compound & space group & system & functional & remark & result \\
\hline
Sc$_{2}$MgSiO$_{6}$ & #187 & - & GGA-PBEsol & - & directionally averaged hole effective mass (harmonic mean) 1.628 m0 \\
Sn$_{3}$GeSi$_{2}$ & #21 & - & r²SCAN & - & directionally averaged hole effective mass (harmonic mean) 0.068 m0; ΔE relative to the I$\bar{4}$m2 configuration -0.196 meV/atom \\
Y$_{2}$C$_{3}$N$_{6}$ & #12 & +2% axial strain in the [010] direction & r²SCAN & doubtful & directionally averaged hole effective mass (harmonic mean) 1.605 m0 \\
SrBa$_{3}$Ge$_{2}$O$_{8}$ & #38 & +3% [100]/[010] shear strain & mBJ & doubtful & directionally averaged hole effective mass (harmonic mean) 2.177 m0 \\
YLiCs$_{2}$I$_{6}$ & #225 & [110] axis strained by +2%, remaining dimensions unchanged & r²SCAN & doubtful & directionally averaged hole effective mass (harmonic mean) 0.959 m0 \\
La$_{2}$Si$_{2}$O$_{7}$ & #12 & - & vdW-DF-cx & doubtful & directionally averaged hole effective mass (harmonic mean) 1.267 m0 \\
C$_{11}$H$_{12}$FIN$_{4}$O$_{3}$ & #1 & - & r2SCAN+rVV10 & - & directionally averaged hole effective mass (harmonic mean) 2.389 m0 \\
NaAg2AlF6 & Fm-3m & at 3 GPa & r²SCAN & doubtful & directionally averaged hole effective mass (harmonic mean) 3.010 m0 \\
CsSbTe$_{2}$ & #160 & - & HSE & doubtful & directionally averaged hole effective mass (harmonic mean) 1.336 m0 \\
AgCuAl2S4 & I-42m & +1.5% biaxial strain in the (001) plane & WC & - & directionally averaged hole effective mass (harmonic mean) 0.577 m0 \\
C$_{6}$H$_{14}$S$_{5}$ & #5 & at 3 GPa & rVV10 & - & directionally averaged hole effective mass (harmonic mean) 1.367 m0 \\
C5F2BrI2N & P21/c & - & r2SCAN+D3(BJ) & - & directionally averaged hole effective mass (harmonic mean) 3.133 m0 \\
C6H6N2O2Te & P-1 & - & r2SCAN+rVV10 & - & directionally averaged hole effective mass (harmonic mean) 2.115 m0 \\
B$_{8}$P$_{6}$SbAs & #38 & -1.2% axial strain in the [001] direction & TM & - & directionally averaged hole effective mass (harmonic mean) 0.299 m0 \\
Ga$_{2}$MnBa$_{2}$O$_{6}$ & #166 & - & GGA-PBEsol & - & directionally averaged hole effective mass (harmonic mean) 0.141 m0; maximum site-projected spin moment 2.822 μB; MAE per atom (> 0 for easy axis) 0.005 meV/atom; MAE per unit volume (positive for easy-axis anisotropy) 0.051 MJ/m³; m$_{L}$ (most magnetic element) -0.018 μB \\
Zn$_{3}$BeTeS$_{3}$ & #46 & - & LDA+U & - & directionally averaged hole effective mass (harmonic mean) 0.323 m0; ΔE relative to the R3m configuration 8.670 meV/atom \\